Crystal & System & Theory & Remark & Result \\
\hline
β-Si$_3$N$_4$(0001) surface with 6.0 NH$_2$/nm² and 6.0 NH/nm² & reaction N-H* + AlHMe2 → N-AlMe2* + H2 (first ligand exchange), in-plane supercell area of 1.50 nm² & HSE06-D3(BJ)//r2SCAN+rVV10 & - & computed gap of the thin slab with its surface states (before the step) 4.14 eV; highest occupied level of the slab (before the step, relative to vacuum) -4.86 eV; lowest unoccupied level of the slab (before the step, relative to vacuum) -0.72 eV; computed gap of the thin slab with its surface states (at the transition state) 4.60 eV; computed gap of the thin slab with its surface states (after the step, with any gaseous product gone) 4.14 eV; highest occupied level of the slab (after the step, with any gaseous product gone, relative to vacuum) -5.02 eV \\
SiO$_2$(101) (α-cristobalite, 4.9 single silanols/nm²) & reaction O-H* + Ta(OEt)5 → O-Ta(OEt)4* + EtOH (first ligand exchange), in-plane supercell area of 1.63 nm² & HSE06-D3(BJ)//r2SCAN+rVV10 & - & computed gap of the thin slab with its surface states (before the step) 7.75 eV; highest occupied level of the slab (before the step, relative to vacuum) -9.20 eV; lowest unoccupied level of the slab (before the step, relative to vacuum) -1.44 eV; computed gap of the thin slab with its surface states (at the transition state) 6.32 eV; computed gap of the thin slab with its surface states (after the step, with any gaseous product gone) 6.26 eV; highest occupied level of the slab (after the step, with any gaseous product gone, relative to vacuum) -7.41 eV \\
(100) silicon with a 2×1 dimer reconstruction and every dimer atom singly Cl-terminated & etch step (*Si)2(*SiCl)SiCl + HCl(g) → (*Si)(*SiCl)SiCl2 + *SiH (HCl breaking the Si-Si back bond; doped with As; As in place of a subsurface Si, two bonds from the site), simulation cell of 1.18 nm² & HSE06-D3(BJ)//r2SCAN+rVV10 & a state is metallic, and so sensitive to the k-mesh; its electronic state is in doubt; its k-points omit Γ, so the gap may be too wide & computed gap of the thin slab with its surface states (before the step) 0.00 eV \\
pristine (110) facet of GaP & reaction In(CH3)3(g) → In(CH3)2* + CH3* (dissociative adsorption; In(CH3)2 goes to the P atom and CH3 to the Ga atom) at two bonded surface atoms (bare Ga and bare P), in-plane supercell area of 1.25 nm² & HSE06-D3(BJ)//r2SCAN+rVV10 & its k-points omit Γ, so the gap may be too wide & computed gap of the thin slab with its surface states (before the step) 2.34 eV; highest occupied level of the slab (before the step, relative to vacuum) -6.03 eV; lowest unoccupied level of the slab (before the step, relative to vacuum) -3.69 eV; computed gap of the thin slab with its surface states (with the products adsorbed) 2.33 eV \\
NH$_2$- and H-covered (10$\bar{1}$0) face of GaN (one NH$_2$ on each topmost gallium, one H on each topmost nitrogen) & etch step *Ga + *NH2 + HCl(g) → *Ga-Cl + NH3(g) (HCl turning NH2 into NH3), simulation cell of 0.99 nm² & HSE06-D3(BJ)//r2SCAN+rVV10 & - & computed gap of the thin slab with its surface states (before the step) 3.57 eV; highest occupied level of the slab (before the step, relative to vacuum) -5.73 eV; lowest unoccupied level of the slab (before the step, relative to vacuum) -2.15 eV; computed gap of the thin slab with its surface states (after the step, with any gaseous product gone) 3.58 eV; highest occupied level of the slab (after the step, with any gaseous product gone, relative to vacuum) -6.15 eV; lowest unoccupied level of the slab (after the step, with any gaseous product gone, relative to vacuum) -2.57 eV \\
amorphous Si2N2O with 1.7 NH2, 3.4 OH and 3.4 NH per nm² & etch step (*NH)2(*O)Si(OH) + HF(g) + HF(g) → (*NH)2SiF(OH) + *OH + HF(g) (HF breaking the Si-O back bond, with a second HF as the proton's relay), at the Si that starts bonded to O at 1.62, O at 1.66, N at 1.70 and N at 1.73 Å, whose 1.66 Å bond breaks, 1.18 nm² cell & HSE06-D3(BJ)//r2SCAN+rVV10 & one patch of a glass that a learned potential made; one site of one small amorphous model; the surface is metastable, as it has a lower form & computed gap of the thin slab with its surface states (before the step) 5.19 eV; highest occupied level of the slab (before the step, relative to vacuum) -6.25 eV; lowest unoccupied level of the slab (before the step, relative to vacuum) -1.06 eV; computed gap of the thin slab with its surface states (at the transition state) 5.26 eV \\
monolayer MoS$_2$ with a top-layer S vacancy fraction of 1/16 & etch step CF3I(g) → I and CF3, at the surface (CF3I breaking its C-I bond), simulation cell of 1.40 nm² & HSE06-D3(BJ)//r2SCAN+rVV10 & its k-points omit Γ, so the gap may be too wide & computed gap of the thin slab with its surface states (before the step) 1.68 eV; highest occupied level of the slab (before the step, relative to vacuum) -6.29 eV; lowest unoccupied level of the slab (before the step, relative to vacuum) -4.61 eV; computed gap of the thin slab with its surface states (with the products adsorbed) 1.47 eV \\
rutile-structured SnO$_2$ (110) surface without adsorbates & etch step CHF3(g) → CF2 (near the surface, with no covalent bond to it) + F (on 1 Sn) + H (on 1 O) (CHF3 breaking its C-F bond), simulation cell of 1.29 nm² & HSE06-D3(BJ)//r2SCAN+rVV10 & other bonds change too; sensitive to the slab's thickness & computed gap of the thin slab with its surface states (at the transition state) 2.44 eV \\
hydroxylated monoclinic ZrO2(001), with 7.5 bridging OH per nm² & reaction O-Zr(C5H5)(NMe2)2* + H2O → O-Zr(C5H5)(NMe2)(OH)* + HNMe2 (co-reactant's ligand exchange; following O-H* + ZrCp(NMe2)3 → O-Zr(C5H5)(NMe2)2* + HNMe2; the grafted Zr is bonded to two O and one OH of the surface), 1.07 nm² cell & r2SCAN+rVV10 & - & computed gap of the thin slab with its surface states (before the step) 3.07 eV; computed gap of the thin slab with its surface states (at the transition state) 2.89 eV \\
pristine In$_{0.5}$Ga$_{0.5}$As(110) & etch step HCl(g) → Cl (on 1 In) + H (on 1 As) (HCl splitting its H-Cl bond, starting over In and As), simulation cell of 1.46 nm² & r2SCAN+rVV10 & its k-points omit Γ, so the gap may be too wide; the alloy is an ordered stand-in & computed gap of the thin slab with its surface states (before the step) 1.64 eV; computed gap of the thin slab with its surface states (with the products adsorbed) 1.62 eV \\